{"compound": "TiCoAgAl", "space_group": "P4mm", "method": "DFT-PBE", "lowest optical phonon at the zone centre (negative if imaginary) [cm⁻¹]": 98.56}
{"compound": "HfSnO4", "space_group": "Cmmm", "system": "[010] axis strained uniaxially by -1.5%", "method": "SCAN", "lowest optical phonon at the zone centre (negative if imaginary) [cm⁻¹]": 112.5}
{"compound": "PbSiGe2", "space_group": "P-4m2", "method": "PET-OMAD-S (machine-learned potential)", "lowest optical phonon at the zone centre (negative if imaginary) [cm⁻¹]": 50.03}
{"compound": "BeZn5S5Te", "space_group": "P3m1", "method": "MACE-MPA-0 (machine-learned potential)", "lowest optical phonon at the zone centre (negative if imaginary) [cm⁻¹]": 38.23}
{"compound": "CdZnSb4", "space_group": "F222", "method": "DFT-r2SCAN", "lowest optical phonon at the zone centre (negative if imaginary) [cm⁻¹]": 36.32}
{"compound": "Ga4TeSe2S", "space_group": "P3m1", "system": "-3.6% (0001) biaxial strain, out-of-plane dimension fixed", "method": "PBE+D3(BJ)", "lowest optical phonon at the zone centre (negative if imaginary) [cm⁻¹]": 23.29}
{"compound": "scandium orthoaluminate perovskite", "system": "+2.4% (001) biaxial strain", "method": "DFT-PBE", "lowest optical phonon at the zone centre (negative if imaginary) [cm⁻¹]": 139.1, "mean electronic relative permittivity": 4.472, "long-wavelength refractive index (mean over directions)": 2.115}
{"compound": "AlPO4", "space_group": "I-4", "system": "-1.2% uniaxial strain along [110]", "method": "MACE-MPA-0 (machine-learned potential)", "lowest optical phonon at the zone centre (negative if imaginary) [cm⁻¹]": 110.0}